Computed values

According to HSE06 on r2SCAN geometries, an O atom (bonded to 1 Ga and 2 Zn at 1.83 to 1.96 Å) in a-InGaZnO4 (defect-free, quenched sample 2) (remark: such values missed their lab check; a learned potential made the glass) has a C_Q(¹⁷O) of 5.25 MHz.